First-principles data

r2SCAN+rVV10 run on (110) surface of molybdenum with a 2×1 superstructure of oxygen in threefold hollows at half-monolayer coverage, surface Mo atom (bonded to O and 10 Mo, and to C of the adsorbate; 1.1 Å below the adsorbate-free surface's top heavy atom) beside reacted Hf(MeCp)2Me(OMe) (split into C13H17HfO (on Mo and O) and CH3 (on Mo)), coverage 0.55 per nm² (remark: other products may be lower) finished: interatomic distance between bonded Mo and O atoms = 2.08 Å, minimum bond distance r_min(Mo–Mo) = 2.57 Å, longest Mo-Mo bond distance = 3.24 Å, surface–adsorbate Mo–C bond length = 2.25 Å